We ran rev-vdW-DF2 on monoclinic Ga$_{8}$Te$_{5}$SeS$_{2}$ in Pm, #6 and found that its formation enthalpy is -0.4 eV/atom.

We ran DFT-LDA on monoclinic Sn$_{5}$Co$_{2}$Lu$_{2}$La$_{2}$ in Cm, #8 (remark: doubtful: it includes the strain energy of another functional's geometry) and found that its formation enthalpy is -0.6 eV/atom.

We ran MS1 on Mg2NbN3 in C2/c and found that its formation enthalpy is -1.1 eV/atom.

When tetragonal Cu$_{4}$W$_{3}$NbTi$_{4}$ in I4mm, #107 is calculated with GGA-PBEsol, the formation enthalpy is -0.1 eV/atom.

We ran r²SCAN on cubic Pt$_{12}$CrV$_{3}$ in Im$\bar{3}$m, #229 and found that its formation enthalpy is -0.5 eV/atom.

We ran MS-PBEl on trigonal Sn$_{2}$FeSr$_{2}$BaO$_{9}$ in P$\bar{3}$m1, #164 (remark: doubtful: it includes the strain energy of another functional's geometry) and found that its formation enthalpy is -2.0 eV/atom.

When W5GeSi9 in I4mm is calculated with r²SCAN, the formation enthalpy is -0.3 eV/atom.

We ran HSE on orthorhombic TiAgScS$_{4}$ in Imma, #74 (remark: doubtful: it includes the strain energy of another functional's geometry) and found that its formation enthalpy is -1.4 eV/atom.